Formula	Space group	Method	Effective mass of electrons [m_0]
S2 Se4 Sn2 Zr1	P3m1	SCAN+rVV10	0.47